DFT results

Formula & Theory & Density [g/cm³] & Mean distance to the nearest neighbour [Å] & Lattice constant a [Å] & Mean distance from the La site to its 6 nearest neighbours [Å] & measured \\
\hline
elpasolite Cs$_{2}$I$_{6}$LaLi & hybrid DFT (HSE06) & 4.226 & 3.275 & 12.26 & 3.139 & Cs2I6LaLi (elpasolite, Fm-3m): density = 4.3 g/cm³ (approximate value, Ce-doped) \\